{"formula": "reduced-density amorphous InGaZnO₄ (ρ = 4.75 g cm⁻³)", "case": "Zn atom (bonded to 4 O; 2.80 Å from the defect) at an O vacancy (charge 0; the missing O was bonded to 2 In and 1 Zn; nearest metals In at 2.1 Å, In at 2.2 Å, Zn at 2.5 Å, Zn at 2.8 Å and Zn at 3.6 Å)", "xc": "DFT (r2SCAN)", "remark": "such values missed their lab check; a learned potential made the glass", "⁶⁷Zn C_Q [MHz]": 31.2, "asymmetry parameter of the nuclear quadrupole interaction": 0.09}